Crystal & Space group & Case & Theory & Result \\
\hline
rhombohedral Zn3Cd2S3Se2 & R3m & +1.6% biaxial strain in the (0001) plane & WC & mh* (harmonic average over directions) 0.325 mₑ \\
cubic Sc2RhLi & Fm-3m & - & GGA-PBEsol & lowest optical phonon frequency at Γ (imaginary shown as negative) 151.1 1/cm \\